Simulation summary

| Compound | Space group | Functional | Theoretical band-gap energy [eV] |
|---|---|---|---|
| LaYSe3 | Pnma | HSE06 | 2.1 |